Simulation summary

Compound & Method & Remark & Shortest adsorbate-to-substrate H–Ni bond distance [Å] & I-H bond length of the adsorbed species [Å] \\
\hline
HI on the Al/Ni-terminated (110) surface of NiAl & rev-vdW-DF2 & some starts fell apart, so it may be short-lived & 1.78 & 1.77 \\